First-principles data

We ran r²SCAN on a Sb-for-Ge substitution (next to 3 Ge and 1 Sn) in ordered Sn0.6Ge0.4 [Cm, no. 8] (1/12 substitution) and found that its lattice constant a is 14.66 Å, its lattice parameter b is 4.449 Å, its cell parameter along the c axis is 10.80 Å, its mean distance between the dopant and its 4 nearest neighbours is 2.765 Å and its relative variation of the volume per atom is 2.200 %.
When a neutral B interstitial in InAl2B3N6 [Cm] (36-atom cell) is calculated with MGGAC, the calculated largest spacing between adjacent energy levels near the Fermi level is 1.111 eV and the calculated HOMO-LUMO energy gap ΔE_HL is 0.046 eV.